Formula	Symmetry	Case	Theory	Remark	Result
a-Ga-Zn-O (cation ratio Ga:Zn = 1:2)	-	O atom (bonded to 1 Ga and 2 Zn; 2.91 Å from the defect) at interstitial H (charge -1; as H on metal; nearest metals Zn at 1.6 Å, Zn at 1.6 Å, Zn at 2.6 Å, Zn at 2.8 Å and Zn at 3.5 Å)	LAK on r2SCAN geometries	such values missed their lab check; a learned potential made the glass; usually not the lowest form at this charge; includes a lasting rearrangement of the glass	nuclear quadrupole coupling constant C_Q of ¹⁷O 2.91 MHz
gaseous Zn(NCO)2	-	-	PBE0-D3(BJ)	-	d(Zn-N), centre to ligand 1.768 angstrom; IAO charge on the central Zn 1.46 e; Bader charge of the central Zn atom 1.26 e
a-In-Ga-O (cation ratio In:Ga = 1:2)	-	O atom (bonded to 2 In and 2 Ga; 3.38 Å from the defect) at an O vacancy (charge 0; the missing O was bonded to 1 In and 3 Ga; nearest metals In at 1.8 Å, Ga at 1.9 Å, Ga at 2.3 Å, Ga at 2.3 Å and Ga at 3.2 Å)	HSE06 on r2SCAN geometries	such values missed their lab check; a learned potential made the glass	nuclear quadrupole coupling constant C_Q of ¹⁷O 3.85 MHz
monoclinic zirconia	P2$_{1}$/c	La$_{Zr}$ center, charge +2, spin 3/2, about C1 symmetry, nucleus: O with 3 Zr at 2.14 to 2.20 Å, 1 La at 2.38 Å and 1 O at 2.39 Å, 2.39 Å from the atom with the most spin	HSE	a lower, rearranged state exists	smallest-magnitude principal value of the ¹⁷O hyperfine tensor 0.95 MHz; ¹⁷O HFC principal value A$_{ii}$ (second largest in magnitude) 1.17 MHz; ¹⁷O principal hyperfine coupling constant (largest in magnitude) -9.26 MHz; core-polarization contribution to the ¹⁷O isotropic hyperfine coupling constant 2.86 MHz